DFT results

Formula  Space group  System  Method  Hole mass (harmonic mean over directions) [m_e]
orthorhombic ordered Sn0.75Ge0.25O2  Pmmm  under biaxial strain of -1% in the (001) plane  DFT-LDA  1.547